According to DFT (r2SCAN), SeTeZr2 [Pmc21, orthorhombic] (1/1 superlattice) has an average bond length from Se to its 6 closest atoms of 2.888 Å.
At the DFT (r2SCAN) level, CdMgSe2 [C2/m, monoclinic] shows an average bond length from Se to its 6 closest atoms of 2.795 Å.
According to hybrid DFT (HSE06), BaSe2Sr2Te [Cc, monoclinic] has an average bond length from Se to its 6 closest atoms of 3.242 Å.